{"formula": "clean W(110) surface", "case": "Cl atom (bonded to Ta) of intact adsorbed TaCl5, coverage 0.88 per nm²", "xc": "r2SCAN+rVV10", "remark": "partly dissociated, with a bond stretched by over 18%; at best metastable, as a reacted form is lower", "bond distance R(Cl–Ta) [angstrom]": 2.33, "vertical distance above the highest heavy atom of the adsorbate-free surface [angstrom]": 4.4}
{"formula": "clean Co(0001) surface", "case": "Cl atom (bonded to Ta, and to Co of the surface; one of 2 alike) of intact adsorbed TaCl5, coverage 1.19 per nm²", "xc": "r2SCAN+rVV10", "bond distance R(Cl–Ta) [angstrom]": 2.40, "Cl–Co bond length to the surface [angstrom]": 2.37, "vertical distance above the highest heavy atom of the adsorbate-free surface [angstrom]": 2.4}